First-principles data

[DFT-PBE] Li2PtCd (space group F-43m), on the lattice of Li2PtGa: density of electronic states g(E) within roughly 0.2 eV on either side of the Fermi level = 0.280 states/eV per atom, average Fermi velocity = 8.669 10⁵ m/s, C11 = 126.5 GPa, C12 = 129.3 GPa, C44 = 41.40 GPa
[WC] Pb2Hg2Mn (space group Fmmm): density of electronic states g(E) within roughly 0.2 eV on either side of the Fermi level = 0.594 states/eV per atom, spin polarization P close to the Fermi level = -13.78 %, largest atomic spin magnetic moment = 2.914 Bohr magnetons
[revTPSS] AuF (space group I4/mmm): density of electronic states g(E) within roughly 0.2 eV on either side of the Fermi level = 0.998 states/eV per atom, average Fermi velocity = 1.999 10⁵ m/s
[DFT-PBE] α-Sn (space group Fd-3m): density of electronic states g(E) within roughly 0.2 eV on either side of the Fermi level = 0.079 states/eV per atom
[DFT-PBEsol] ordered Nb1.5Ta1.5Al (space group R32) (remark: doubtful): density of electronic states g(E) within roughly 0.2 eV on either side of the Fermi level = 1.400 states/eV per atom
[DFT-PBE] SnIn3Cu2Au2 (space group Pmm2), +2% biaxial strain in the (010) plane, other dimensions held (remark: doubtful): density of electronic states g(E) within roughly 0.2 eV on either side of the Fermi level = 0.326 states/eV per atom, strain energy Es = 6.298 meV/atom
[DFT-PBE] Ni3Pt3GeSi2 (space group I-4m2): density of electronic states g(E) within roughly 0.2 eV on either side of the Fermi level = 0.314 states/eV per atom
[rev-vdW-DF2] Cd4S2SeTe (space group P4mm): density of electronic states g(E) within roughly 0.2 eV on either side of the Fermi level = 0.126 states/eV per atom
[DFT (LDA)] fluorite-type CuAl2, +1% biaxial strain in the (111) plane: density of electronic states g(E) within roughly 0.2 eV on either side of the Fermi level = 0.275 states/eV per atom, average Fermi velocity = 11.51 10⁵ m/s, strain energy Es = 1.982 meV/atom, mean in-plane stress σ∥ (positive = tensile) = 2.202 GPa
[LAK] Ta2Si3C5 (space group P3m1), +1.5% uniaxial strain along [0001]: density of electronic states g(E) within roughly 0.2 eV on either side of the Fermi level = 0.183 states/eV per atom
[DFT-PBE] PbBaO2S (space group P4/mmm), at 4.5 GPa (remark: doubtful): density of electronic states g(E) within roughly 0.2 eV on either side of the Fermi level = 0.231 states/eV per atom
[DFT-PBEsol] rock-salt TiN: density of electronic states g(E) within roughly 0.2 eV on either side of the Fermi level = 0.423 states/eV per atom, average Fermi velocity = 7.056 10⁵ m/s